Computed values

[LAK on r2SCAN geometries] a-InGaZnO4 at a low density of 5.24 g/cm³, In atom (neighbours O at 2.03, 2.12, 2.17 and 2.32 Å; nearest metal Zn at 2.96 Å; 1.89 Å from the defect) with the most spin in its sphere at an O vacancy (charge +1; the missing O was bonded to 1 In and 3 Zn; nearest metals In at 1.9 Å, Zn at 2.3 Å, Zn at 2.3 Å, Zn at 2.5 Å and Ga at 3.8 Å) (remark: a learned potential made the glass; this form is never the stable one in HSE06): net s spin on the atom (in its PAW sphere) = 0.105 electrons, net p spin on the atom (in its PAW sphere) = 0.071 electrons, net d spin on the atom (in its PAW sphere) = 0.001 electrons